Computed values

Formula	Symmetry	System	Functional	Remark	Strain normal to the (001) plane [%]
InScY2N4	P4/mmm	+3% (001) biaxial strain	DFT-r2SCAN	-	-1.642
ordered Mg0.5Zn0.5Te	P-4m2	-1.5% (001) biaxial strain	DFT-r2SCAN	-	1.705
Mn4Al3Si	P4/mmm	+2.25% biaxial strain in the (001) plane	DFT-PBEsol	-	-3.461
NiPd2Ta	P4/mmm	-1.2% (001) biaxial strain	DFT-r2SCAN	-	1.282
AlCuSe2	P42/m	+1.5% (001) biaxial strain	DFT-HSE06	-	-0.108
Nb4N5	I4/m	+1.6% (001) biaxial strain	DFT-r2SCAN	-	-0.751
Ni2CuAl	I4/mmm	+1% biaxial strain in the (001) plane	DFT-r2SCAN	-	-1.568
Cu2PS4	I-42m	+2.4% (001) biaxial strain	DFT-r2SCAN	-	-3.526
Cu4Zr6TiSc	I4mm	-2.4% (001) biaxial strain	DFT-r2SCAN	-	2.896
SnNi8	I4/mmm	-3% (001) biaxial strain	DFT-r2SCAN	-	3.385
AlB3N4	P-4m2	+2.4% (001) biaxial strain	DFT-r2SCAN	-	-1.256
Fe6ZnGe	P4/mmm	+1.6% biaxial strain in the (001) plane	DFT-r2SCAN	-	-2.531
FeMn2Ti3	P4/mmm	-3% (001) biaxial strain	DFT-PBEsol	-	2.003
RbCsTe	P4/nmm	+3% (001) biaxial strain	DFT-r2SCAN	-	-2.571
NaAgGa2Te4	I-4	-0.75% biaxial strain in the (001) plane	DFT-HSE06	-	1.122
MgPtPd2	P4/mmm	-1% biaxial strain in the (001) plane	DFT-r2SCAN	-	1.438
Ga2CoSe4	I-42m	-0.75% (001) biaxial strain	DFT-HSE06	-	0.658
Co2CaSiSb	I4mm	+1.2% (001) biaxial strain	DFT-r2SCAN	-	-1.294
Ga2AgZr	P4/mmm	+3% (001) biaxial strain	DFT-r2SCAN	-	-2.805
Sr4Sb2O	I4mm	-1.2% (001) biaxial strain	DFT-r2SCAN	-	1.016
ordered Ge0.125Si0.875	I-42m	+3% (001) biaxial strain	DFT-r2SCAN	-	-2.194
TiZnN2	I-42d	+3% (001) biaxial strain	DFT-r2SCAN	-	-3.931
Cu2PdCoN	P4/mmm	-4.5% (001) biaxial strain	DFT-r2SCAN	doubtful: the cells may be in different spin or electronic states, so their differences needn't come from the stated change	4.662
stannite-type SnZnAg2S4	-	+1.5% (001) biaxial strain	DFT-HSE06	-	-1.828